Simulation summary

Crystal, Space group, System, Functional, Work function Φ [eV], lab value
Sc5O2(510) surface, "C2/c, no. 15", -, r²SCAN, 3.37, -
SnCoSc(210) surface, "Pnma, no. 62", -, r²SCAN, 3.91, -
Zn5MnZr6(012) surface, "Immm, no. 71", no spin, r²SCAN, 3.62, -
MnPd4, I4/m, (121) surface, r²SCAN, 4.92, -
ZnHf(221) surface, "Pm-3m, no. 221", -, r2SCAN+rVV10, 4.08, -
BiPtTe, P213, (100) surface, r2SCAN+rVV10, 4.44, -
bct indium metal(101) surface, -, -, r²SCAN, 3.91, "In (tetragonal, In type, I4/mmm): work function 4.08 eV"
MoNb2Hf(110) surface, "Immm, no. 71", -, r²SCAN, 3.94, -
Hf2NiN2(110) surface, "I4/mmm, no. 139", no spin, r²SCAN, 3.18, -
InPt5P(113) surface, "P4/mmm, no. 123", -, r²SCAN, 5.18, -
NiAs-type ScTe, P63/mmc, (10-10) surface, r²SCAN, 3.72, -
Ta4BTe8(110) surface, "Pbam, no. 55", -, r2SCAN+rVV10, 5.12, -
BiNiSe, P213, "(100) surface, no spin", r2SCAN+rVV10, 4.48, -
Ga2Fe5Si(010) surface, "C2/m, no. 12", -, r²SCAN, 4.43, -
Cu6Sn5, C2/c, (112) surface, r²SCAN, 4.42, -
AuNiGe2(20-21) surface, "P-3m1, no. 164", no spin, r²SCAN, 4.67, -